Simulation summary

crystal	symmetry	method	remark	formation energy from the elements [eV per atom]	observed
orthorhombic IrPtCu₉Al	Imm2	PW91	doubtful: it includes the strain energy of another functional's geometry	0.0	-
hexagonal MoHfTe₄	P6̄m2	rev-vdW-DF2	-	-0.4	-
monoclinic ordered SnS₁.₂₅Se₀.₇₅	Cm	r²SCAN+rVV10	doubtful: it includes the strain energy of another functional's geometry	-0.5	-
rhombohedral ordered InSe₀.₅S₀.₅	R3m	PBEsol+D3(BJ)	-	-0.5	-
tetragonal V₂O₅	I4/mmm	RPBE	doubtful: it includes the strain energy of another functional's geometry	-1.9	V2O5 (Pmmn): formation enthalpy -373 kcal/mol (298 K)
trigonal ordered WS₀.₇₅SeTe₀.₂₅	P3m1	r2SCAN meta-GGA	doubtful: it includes the strain energy of another functional's geometry	-0.6	-
orthorhombic ZrSi₃O₈	Cmmm	MACE-MPA-0 (machine-learned potential)	-	-2.8	-
tetragonal Pb₃Hf₂O₇	I4/mmm	LAK	doubtful: it includes the strain energy of another functional's geometry	-2.6	-
orthorhombic ZrTaSi₂	Pmc2₁	PW91	doubtful: it includes the strain energy of another functional's geometry	-0.6	-
trigonal Ca₂ZrVS₆	P3̄m1	DFT (PBE)	-	-1.4	-
orthorhombic ScNbSi₄	F222	PET-OMAD-S (machine-learned potential)	-	-0.6	-
rhombohedral K₂LiOs₂O₆	R3̄	SevenNet-l3i5 (machine-learned potential)	-	-1.3	-
hexagonal ScCr₂	P6₃/mmc	SCAN	doubtful: it includes the strain energy of another functional's geometry	0.2	-
orthorhombic PtNiAgCu₅	Pmm2	DFT (PBEsol)	-	0.0	-
orthorhombic KCuH₂O₂	Amm2	WC	doubtful: it includes the strain energy of another functional's geometry	-0.8	-
tetragonal NiHgZn₂	P4/mmm	PET-OMat-S (machine-learned potential)	-	0.0	-